AuHO2, sheet by PW91 (remark: doubtful; without LO-TO splitting) => highest optical phonon frequency at Γ 1444 cm⁻¹
Y2NAs [P3m1], on the lattice of La2NAs by PBE0 => computed bandgap energy 2.0 eV